crystal  space group  functional  formation energy per atom [eV atom⁻¹]
ZrTiS6  Pm  r²SCAN+rVV10  -1.28